We ran rev-vdW-DF2 on GeH3I (Cmc21) and found that its net magnetic moment is 0.00 μB per atom.

When RuAsP (Pmn2_1) is calculated with r²SCAN, the net magnetic moment is 0.00 μB per atom.

We ran r²SCAN on PdAsSe (P2_13) and found that its net magnetic moment is 0.00 μB per atom.

When BaLu2CdO5 (Cmcm) is calculated with r²SCAN, the net magnetic moment is 0.00 μB per atom.

When TlCuSb2Te4 (Cmc2_1) is calculated with r²SCAN+rVV10, the net magnetic moment is 0.00 μB per atom.

We ran r²SCAN on CoFe2V3O8 (R-3m) and found that its net magnetic moment is 0.29 μB per atom.

When NpRuZn (Imma) is calculated with GGA-PBE, the net magnetic moment is 1.08 μB per atom.

We ran r²SCAN on Eu2SiO4 (Ama2) and found that its net magnetic moment is 2.00 μB per atom. When Eu2SiO4 (orthorhombic, Pnma) is measured, the saturation moment per atom is 1.71 μB (powder, 0 K).

We ran GGA-PBE on Ni3ZnAl2 (P-3m1) and found that its net magnetic moment is 0.00 μB per atom.

When LaAgAu (P-62m) is calculated with r²SCAN, the net magnetic moment is 0.00 μB per atom.

When Rb2Mg2AsP (Amm2) is calculated with r²SCAN+rVV10, the net magnetic moment is 0.00 μB per atom.

When KMn2O4 (P21) is calculated with r²SCAN+U, the net magnetic moment is 0.00 μB per atom.

When CoAu3Cl6 (C2/m) is calculated with r²SCAN+rVV10, the net magnetic moment is 0.00 μB per atom.

We ran r²SCAN on V5O11 (P-1) and found that its net magnetic moment is 0.19 μB per atom.

We ran r²SCAN+U on NaNi3O4 (Immm) and found that its net magnetic moment is 0.12 μB per atom.

When Mn2Al (P6/mmm) is calculated with GGA-PBE, the net magnetic moment is 0.00 μB per atom.

We ran r²SCAN on Mn4FeSb4 (P-6m2) (remark: the magnetic order is undecided) and found that its net magnetic moment is 1.87 μB per atom.

When CeMoN3 (R-3c) is calculated with r²SCAN (remark: the magnetic order is undecided), the net magnetic moment is 0.08 μB per atom.

We ran r²SCAN on BaNi4Se6 (C2/m) and found that its net magnetic moment is 0.00 μB per atom.

We ran r²SCAN on LiPdBe (P4/nmm) and found that its net magnetic moment is 0.00 μB per atom.

When Li2NiMnO4 (P1) is calculated with GGA-PBE, the net magnetic moment is 0.38 μB per atom.

We ran r²SCAN+rVV10 on GeWO3 (C2/m) and found that its net magnetic moment is 0.00 μB per atom.

We ran GGA-PBEsol on Li14Sr2Ga3 (R32) and found that its net magnetic moment is 0.00 μB per atom.

When LiInO2 (I41/amd) is calculated with GGA-PBE, the net magnetic moment is 0.00 μB per atom.

When Tl3ScF6 (C2/c) is calculated with r²SCAN, the net magnetic moment is 0.00 μB per atom.

When Fe2Co (P4/nmm) is calculated with r²SCAN, the net magnetic moment is 2.40 μB per atom.

When CsAlF4 (C2/c) is calculated with r²SCAN, the net magnetic moment is 0.00 μB per atom.

When BaAu (Pnma) is calculated with r²SCAN, the net magnetic moment is 0.00 μB per atom.

We ran r²SCAN on TmAgF4 (Cmcm) (remark: 4f moments left out) and found that its net magnetic moment is 0.00 μB per atom.

We ran r²SCAN on LuIn7 (P4/mmm) and found that its net magnetic moment is 0.00 μB per atom.

We ran r²SCAN+rVV10 on LuBi2O4I (P4/mmm) and found that its net magnetic moment is 0.00 μB per atom.

When LaAs2 (P21/c) is calculated with r²SCAN, the net magnetic moment is 0.00 μB per atom.